PET-OMAD-S (machine-learned potential) run on Ti6VMoC6N2 (space group Pm) finished: formation energy = -1.1 eV/atom
HSE06 run on Nb2CuCS2(11-20) surface (space group #156), 8.3-Å-thick slab (remark: doubtful: it includes the strain energy of another functional's geometry) finished: surface energy = 1.4 J/m2
r²SCAN run on TaMoN (space group #129), Se incorporated on the N sublattice (SeN), doped with 12.5% selenium finished: density of states within about 0.4 eV of the Fermi level = 0.267 states/eV per atom
r²SCAN run on zircon-type holmium orthoarsenate finished: largest spin moment on one atom = 3.890 μB
PBEsol+D3 run on Ag2SnSiTe4 (space group #42), neutral Sn vacancy (VSn), 32-atom cell, chemical potentials of the pure elements (remark: doubtful: it includes the strain energy of another functional's geometry) finished: formation energy = 1.3 eV
v2-sregTM run on Hf2ZrVN4(11-20) surface (space group #160), 7.9-Å-thick slab finished: work function = 3.6 eV
GGA-PBEsol run on La2Pt2Pd4B (space group #139) finished: density of states within about 0.4 eV of the Fermi level = 0.350 states/eV per atom
r²SCAN+SOC run on Ca2Pt3AlGe4 (space group P-4m2), neutral H interstitial, 30-atom cell, from the pure elements finished: formation energy = 0.5 eV
r²SCAN+SOC run on Ti2W2C3 (space group C2/m), (001) surface, 10.3 Å film finished: work function = 4.1 eV
r²SCAN run on L21 MnRh2Al(110) surface, 4.2-Å-thick slab finished: net magnetic moment = 1.2 μB/atom
r²SCAN run on TaRh3 (space group P63/mmc) finished: density of states within about 0.4 eV of the Fermi level = 0.552 states/eV per atom
GGA-PBEsol run on molybdenum diarsenide(010) surface (space group #12), 4.9-Å-thick slab finished: work function = 4.8 eV